DFT results

| Crystal | System | Method | Shortest non-bonded adsorbate N to surface As distance [Å] | Maximum adsorption-induced C–N bond length change [Å] |
|---|---|---|---|---|
| aniline adsorbed on GaAs(100)-(2×2), ending in As-S pairs | molecular adsorbate, areal density 0.78 nm⁻² | r2SCAN+rVV10 | 2.85 | 0.015 |